Calculated properties

r2SCAN+rVV10 predicts that the (100) surface plane of Cs2 O3 Sn2 (Pnma) has a surface energy of 0.18 J/m².

r2SCAN+rVV10 gives the (101̄) surface plane of In7 La1 Se20 (Cm) a surface energy of 0.17 J/m².

r²SCAN gives the (132) surface plane of Be1 Hg4 Se5 (I4̄) a surface energy of 0.23 J/m².

r²SCAN predicts that the (021) surface plane of O32 Si1 Sn3 Ti12 (C2) has a surface energy of 1.23 J/m².

r2SCAN+rVV10 gives the (11-20) surface of AlSbO3 (R3m) a surface energy of 1.34 J/m².

r²SCAN predicts that the (100) surface plane of Mg1 P4 (P2₁/c) has a surface energy of 0.72 J/m².

r²SCAN gives the (320) surface plane of N2 Sn1 (Pa3̄) a surface energy of 1.81 J/m².

r²SCAN predicts that the (103) surface plane of B1 Ni5 Si1 (P4/nbm) (NM calculation) has a surface energy of 2.44 J/m².

r²SCAN predicts that the (021) surface plane of Ga8 Nb7 O32 Sb1 (Cm) has a surface energy of 0.95 J/m².

r²SCAN predicts that the (101) surface plane of Ag1 Cu2 P1 Se4 (I4̄2m) has a surface energy of 0.31 J/m².

r²SCAN gives the (110) surface plane of Re1 Ta2 Tc1 (Fm3̄m) a surface energy of 3.34 J/m².

r²SCAN gives the (111) surface plane of Co2 N1 Zr4 (Fd3̄m) a surface energy of 2.03 J/m².

r²SCAN gives the (021) surface of LaGeBi (Cmcm) a surface energy of 0.62 J/m².

r²SCAN gives the (100) surface plane of Co8 Mn1 (I4/mmm) a surface energy of 2.54 J/m².

r²SCAN gives the (001) surface plane of Nb3 O10 Sr4 (I4/mmm) a surface energy of 0.82 J/m².

r2SCAN+rVV10 predicts that the (0001) surface plane of Au3 Cs1 K2 Sb2 (R3̄m) (remark: may be polar) has a surface energy of 0.46 J/m².